formula, symmetry, theory, result
NaCuNb₂S₄ (sodium copper niobium sulfide), "R3̄m, #166", "a learned potential, on slabs that it relaxed and DFT didn't", "surface area share of the dominant form in the equilibrium morphology (slabs relaxed by ML potential, not DFT) 30 %; equilibrium morphology elongation (slabs optimised with an ML potential, not with DFT) 1; Wulff shape sphericity (MLIP-relaxed slabs, no DFT relaxation) 0.93"
Si-terminated 3C-SiC(111) surface functionalized with ⅔ CN and ⅓ Sb, -, r2SCAN, ionization energy I 9.37 eV; EA 7.66 eV
Na2IrB, P-3m1, r2SCAN, computed E_g 0.00 eV
−0.8% strained Pd/Ir(111), -, RPBE with the computational hydrogen electrode, overpotential for oxygen electroreduction 0.646 V